Calculated properties

Calculations on an O vacancy near the interface of amorphous Y2O3 on amorphous SiO2 (2.7 Å into the amorphous Y2O3 from interface 1, at a site bonded to 4 Y) with r²SCAN (remark: one site in one model; one charge is only metastable; the glass itself may hold the carrier; not converged with the cell's size; the same calculation in HSE06 missed its lab check) yield a defect level (-1/-2) above E_V of a-Y2O3 of 4.32 eV.
Calculations on Pd_2/CH3–Si(111) (one CH3 on each top-layer Si atom) (lowest total energy among the structures sampled, no cluster-surface reaction) with HSE06+D3(BJ)//r²SCAN+rVV10 (remark: the same calculation in r2SCAN+rVV10 missed its lab check; may include a change of the surface itself; an atom lies within the surface; the lowest form lies wholly beneath the top layer; a much lower form may have been missed; rests on an intact structure that is metastable against reacting with the surface; a lower structure may have been missed; the heaped form may be barely stable, or a saddle; the flat form isn't level) yield a cluster binding energy per atom vs. separated adatoms on the surface (positive = bound) of 0.10 eV and a reaction energy for cluster(N) → cluster(N−1) + isolated adatom, all adsorbed of 0.19 eV.
Calculations on the etch step *OH + *OH → *O + H2O(g) (H2O forming from OH and a neighbouring OH; once the site has reacted with 2 HCl) on SnO2(110) (rutile, P4_2/mnm, clean surface) (supercell cross-section 1.29 nm²) with HSE06-D3(BJ)//r²SCAN+rVV10 (remark: sensitive to the slab's thickness) yield a calculated gap between the highest occupied and lowest unoccupied levels of the thin slab at the TS, including surface states of 2.18 eV, a calculated E_LUMO − E_HOMO of the reacted thin slab (surface states counted, any gas product removed) of 2.06 eV, a position of the slab's highest occupied electronic level after the step and loss of any gaseous product (vacuum level set to zero) of -8.75 eV and a lowest unoccupied eigenvalue of the reacted slab, referenced to the vacuum level, with no gas-phase products present of -6.68 eV.
Calculations on the transition state of the gas-phase protolysis Pt(MeCp)(CH3)2I + HI → Pt(MeCp)(CH3)I2 + CH4 (S = 0 pathway, step 2 of 2) with ωB97X-D3(BJ) yield a modulus of the imaginary frequency ω‡ of 73 cm-1, a Pt–H distance for the extra bond between the two reactants of 1.99 Å, a Pt-H Mayer bond order (extra bond between the reactants) of 0.19 and a Hirshfeld partial charge summed over the first reactant's atoms of 0.62 e.
With r²SCAN molecular dynamics, we obtain for a knocked-on tungsten atom in WS2 (tungsten disulphide) (2H polytype (6 S neighbours), 150-atom box at 0 K on the r2SCAN+rVV10 lattice, knock-on velocity parallel to [-1 0.5 0.5 0.29], 24° from head-on at a bonded neighbour, clearing the S atom 2.2 Å ahead by 1.0 Å) (remark: not checked against measurements; from the kinematics of one head-on collision with a free atom) an E_min of H ions to transfer E_d (any surviving defect) of 908 eV, an E_min of He ions to transfer E_d (any surviving defect) of 236 eV, an E_min of B ions to transfer E_d (any surviving defect) of 93.9 eV, an E_min of F ions to transfer E_d (any surviving defect) of 58.0 eV, an E_min of Ar ions to transfer E_d (any surviving defect) of 33.6 eV and an E_min of As ions to transfer E_d (any surviving defect) of 23.9 eV.
Calculations on cleavage on the (110) plane of TiO2 [I41/amd] (anatase structure, cut between atomic planes 1.34 Å apart, with Ti and O outermost on both sides) with r²SCAN (remark: not checked against measurements) yield an unrelaxed work of separation (both surfaces combined) of 4.81 J/m², a maximum traction under rigid separation of 33.5 GPa, a critical opening δ_c at peak cohesive stress of 0.53 Å and an unrelaxed cleavage energy per broken bond of 1.92 eV.
With binary-encounter-Bethe (BEB) theory on G0W0 levels//ωB97X-D3(BJ), we obtain for gaseous PtBr4 (name: platinum tetrabromide) (remark: not checked against measurements; a ground state's spin is unsure) a maximum total electron-impact ionization cross section of 23.6 Å² and an incident electron energy at maximum ionization cross section of 62 eV.
Calculations on a vacancy on the In sublattice adjacent to a Hf-on-In substitution in bixbyite indium sesquioxide (lowest formation energy configuration for each q) with r²SCAN (remark: not checked against measurements) yield a ΔV_rel (q = -2, E_F = E_V) of 3.8 Å^3, a trace of the relaxation volume tensor for q = -2, E_F at the CBM of -7.0 Å^3, a (dE_f/dε_∥)_min over orientations, (001) biaxial strain, tension positive, q = -2, E_F = E_VBM of -63 meV/%, a (dE_f/dε_∥)_max over orientations, (001) biaxial strain, tension positive, q = -2, E_F = E_VBM of -27 meV/%, a strain derivative of the defect formation energy for uniaxial stress along [110] (tensile strain positive), charge state -2, E_F at the VBM, minimum over defect orientations of -44 meV/% and a max. dE_f/dε over orientations (uniaxial stress ∥ [110], tensile ε > 0, q = -2, E_F = E_VBM) of 19 meV/%.
Calculations on gaseous SnMe3(CH2Ph) (name: (benzyl)trimethyltin) with G0W0@ωB97X-D3(BJ)//ωB97X-D3(BJ) (remark: not checked against measurements) yield a vertical ionization energy from occupied level 14 (counted from the HOMO, degenerate levels as one) of 15.3 eV, a vertical ionization energy from occupied level 15 (counted from the HOMO, degenerate levels as one) of 16.8 eV, a vertical ionization energy from occupied level 16 (counted from the HOMO, degenerate levels as one) of 18.8 eV, a vertical ionization energy from occupied level 17 (counted from the HOMO, degenerate levels as one) of 19.5 eV, a vertical ionization energy from occupied level 18 (counted from the HOMO, degenerate levels as one) of 21.4 eV and a vertical ionization energy from occupied level 19 (counted from the HOMO, degenerate levels as one) of 21.8 eV.
Calculations on the etch step *PH + HCl(g) → Cl (on 1 Ga) + *PH-H (HCl splitting its H-Cl bond; once the site has reacted with 1 HCl) on bare GaP(110) (1.25 nm² cell) with r²SCAN+rVV10 (remark: not checked against measurements) yield an E_a from the adsorbed state of 0.94 eV, a transition-state energy relative to the separated reactants of 0.08 eV and a reverse activation energy of 0.64 eV.
Calculations on vacancy-mediated migration of Pd in ZrSi2 (zirconium disilicide) [No. 63] (on Si's site, paired with a Si vacancy, axes c < a < b) with r²SCAN (remark: not checked against measurements) yield a solute–vacancy binding enthalpy at 0 K (positive when the pair is bound) of -0.26 eV.
Calculations on randomly placed Ni atoms on Ru sites in Ru [P63/mmc] (12.0 per 100 lattice sites) with GGA-PBEsol yield a DOS at E_F of 0.89 states/(eV atom).
Calculations on the reaction O-H* + O-ZrCl3* → (O)2ZrCl2* + HCl (later ligand exchange; following O-H* + ZrCl4 → O-ZrCl3* + HCl; the grafted Zr is bonded to one O and two OH of the surface) on hydroxylated hexagonal La2O3(0001), with 10.0 OH per nm² (1.20 nm² cell) with HSE06-D3(BJ)//r²SCAN+rVV10 (remark: not checked against measurements) yield an energy of reaction to the separated products, best of the sites examined of 1.80 eV.
With LAK on r²SCAN geometries, we obtain for the metal with the most spin at an O vacancy holding one H (charge 0; with one electron trapped on metals) in non-crystalline In-Ga oxide of metal composition In:Ga = 2:1 (remark: not checked against measurements; a learned potential made the glass; the isotropic part lacks core polarization; such forms are almost never the stable ones; most sites may ionize in a larger cell; some sites aren't minima in HSE06; some sites have a separate and much higher structure than the next lower charge's) a ¹¹⁵In A_iso, averaged over the 5 sites where that atom is In of 4284 MHz, an A_iso(¹¹⁵In) (min. of 5 sites where that metal is In) of 2950 MHz, an isotropic hyperfine coupling constant (hfcc) of indium-115, maximum for the 5 sites in which that atom is indium of 5660 MHz and a scatter (1σ) of the isotropic ¹¹⁵In hyperfine coupling over 5 sites where that is In of 1174 MHz.
Calculations on Ru on Zn's site in wurtzite ZnO [P63mc] (charge 0, spin 2, about Cs symmetry, nucleus: O with 3 Zn at 1.95 to 1.96 Å and 1 Ru at 2.19 Å, 2.19 Å from the atom with the most spin, mean of 2 alike) with r²SCAN on HSE06 geometries yield a ¹⁷O NQCC of -0.89 MHz and a ∫(ρ↑ − ρ↓) dV over the atom's Voronoi cell of 0.135 electrons.
Calculations on Pt diffusing interstitially in TiSi (titanium monosilicide) [No. 62] (setting with b shortest and a longest) with RPBE on r²SCAN geometries (remark: not checked against measurements) yield an E_m along [010] of 1.70 eV, a migration barrier in all three dimensions of 1.87 eV, a transition-state solution energy of Pt, highest saddle, vs. elemental bulk Pt of 4.38 eV, an energy cost of the true interstitial over the most stable form, where it replaces a host atom on its site of 0.08 eV and a direct interstitial hopping barrier (no intermediate substitutional configuration) of 1.62 eV.
Calculations on a Hf-on-Zr substitution adjacent to an Al-on-Zr substitution in monoclinic zirconium oxide [No. 14] (charge 0, spin 1/2, about C1 symmetry, nucleus: O with 3 Zr at 2.05 to 2.20 Å, 2.76 Å from the atom with the most spin) with r²SCAN on HSE06 geometries (remark: a lower, rearranged state exists; in a test radical the isotropic part was over 25% off the all-electron value) yield an isotropic ¹⁷O HFCC of -11.0 MHz and an anisotropic ¹⁷O hyperfine coupling constant b (A∥ = a + 2b) of -8.85 MHz.
Calculations on the MoO2Cl2/SiH2I2 thermal ALD process for MoSi2 on Si-terminated hexagonal MoSi2(10-11) (doses: 10 Pa for 2 s then 100 Pa for 10 s, with 5 s purges) with a mean-field microkinetic model on rev-vdW-DF2 (worse than guessing on published processes) (remark: this model missed its lab check; some by-products' volatility is assumed; saturation is unsure, as dense layers rebuild the surface; no growth of MoSi2, with solid SiO2 favoured; that may be false, as this functional puts deposition too far uphill) yield a net Mo growth per cycle at 100 °C of 0.0055 atoms/nm², a net Si growth per cycle at 100 °C of 0.00 atoms/nm², a net Mo growth per cycle at 200 °C of 0.00 atoms/nm², a net Si growth per cycle at 200 °C of 0.00 atoms/nm², a net Mo growth per cycle at 300 °C of 0.00 atoms/nm² and a net Si growth per cycle at 300 °C of 0.00 atoms/nm².
Calculations on an O atom (bonded to 3 In and 1 Zn; 3.80 Å from the defect) at an O vacancy holding one H (charge +1; as H on metal; the missing O was bonded to 4 Zn; nearest metals Zn at 1.8 Å, Zn at 1.8 Å, Zn at 2.0 Å, Zn at 2.4 Å and Zn at 3.1 Å) in amorphous In-Zn oxide (In:Zn = 1:2) with LAK on r²SCAN geometries (remark: such values missed their lab check; a learned potential made the glass) yield a ¹⁷O NMR quadrupolar coupling parameter C_Q of 2.62 MHz.
With r²SCAN+rVV10, we obtain for pyridine adsorbed on bare Cu(110) (coverage 0.93 per nm², intact) a substrate deformation energy E_def,sub of 0.15 eV, a ΔE_def of the adsorbate of 0.29 eV, an adsorbate-surface interaction energy relative to the deformed fragments of -1.84 eV and a nonlocal correlation contribution to the adsorption energy (dispersion) of -0.56 eV.
With PBE0-D3(BJ) on r²SCAN+rVV10 geometries, we obtain for the reaction Si-O + H2 → Si-H + H-O of one molecule with one Si-O bond in SiOₓ (amorphous, x = 1.5, cell formula Si44O66) (arithmetic mean across 3 typical bonds) (remark: barely checked against measurements; the glass is a bond-switching model; probably about 0.2 eV too low, to judge by coupled cluster on molecules; at some sites the attacked bond doesn't fully break; at some sites a higher saddle may lie on the way) a TS energy (relative to the isolated molecule and bare glass) of 2.59 eV and an energy barrier relative to the most stable pre-reaction complex at the bond of 2.58 eV.
Calculations on H at an interstitial site in amorphous In-Si oxide (In:Si = 5:1 at. ratio) (average of 6 sites surrounded by 2 In, Fermi energy at the CBM, chemical potential from ½H2) with HSE (remark: a learned potential made the glass; not checked against measurements) yield a defect formation energy for q = -1, with only the hydride counted at q = -1 of 1.14 eV.
With r²SCAN+rVV10, we obtain for (0001)-oriented wurtzite-type Zn0.67Mg0.33O between Ti-terminated TiB2(0001) electrodes at zero bias (8 cation planes thick, ordered alloy with zigzag chains of the rarer cation, AlB2-type TiB2 strained to fit the film, single domain, at the interface that the polarization points away from) (remark: not checked against measurements; the electrode is strained by up to 7.3%; an interface reacted) a d(outermost film cations–first electrode plane) of 2.48 Å, a first-layer buckling of the electrode of 0.02 Å, a total Bader charge in the interface-side half of the electrode slab of 9.41 e/nm², an average Bader charge of the film's outermost O atoms of -1.44 e and a maximum O–cation rumpling at the film's termination (positive for O outward) of 1.09 Å.
With HSE, we obtain for hydrogen interstitial near the interface of nitrided SiO2 on polar 4H-SiC surfaces (0.2 Å into the amorphous SiO2 from interface 2, the C face, (000-1), of 4H-SiC against nitrided SiO2, bonded to 1 N at charge +1, bonded to 1 C at charge -1, Fermi level at the VBM of 4H-SiC, against H2 molecules) (remark: one site in one model; not checked against measurements) a formation energy of the defect with charge q = +1 of -1.64 eV.